Calculated properties

Within r²SCAN, HgCd2ZnO4 in #156 is found to have a net spin moment of 0.00 Bohr magnetons per atom.

Within r²SCAN, InPS4 in I-4 is found to have a net spin moment of 0.00 Bohr magnetons per atom.

Within r²SCAN, ScTiFe4Ge2 in P4/mmm is found to have a net spin moment of 1.08 Bohr magnetons per atom.

Within r²SCAN, ZrInAl2 in #139 is found to have a net spin moment of 0.00 Bohr magnetons per atom.

Within r²SCAN, Ta7IrGa2 in #10 is found to have a net spin moment of 0.00 Bohr magnetons per atom.

warwickite MgScO(BO3) was studied in r2SCAN+rVV10, where its net spin moment equals 0.00 Bohr magnetons per atom.

Within vdW-DF3-opt2, BaBiTe2F in P21/m is found to have a net spin moment of 0.00 Bohr magnetons per atom.

Within r2SCAN+U, AgVO4 in #15 is found to have a net spin moment of 0.00 Bohr magnetons per atom.

Ca2MnTiO6 in #14 was studied in r²SCAN, where its net spin moment equals 0.00 Bohr magnetons per atom.

Within GGA-PBEsol, Tc3Ge in #136 is found to have a net spin moment of 0.00 Bohr magnetons per atom.

Li7Ag2Ta15O44 in #146 was studied in r²SCAN, where its net spin moment equals 0.00 Bohr magnetons per atom.

Within HSE, RbTlScInO4 in #10 is found to have a net spin moment of 0.00 Bohr magnetons per atom.

LiSr3AlSb2Se2 in #10 was studied in r²SCAN, where its net spin moment equals 0.00 Bohr magnetons per atom.

Within r²SCAN, W10FeAl in P3m1 is found to have a net spin moment of 0.00 Bohr magnetons per atom.

Within r²SCAN, Fe5Al4Si in #123 is found to have a net spin moment of 0.27 Bohr magnetons per atom.

Within r²SCAN, NaB6 in #221 is found to have a net spin moment of 0.00 Bohr magnetons per atom.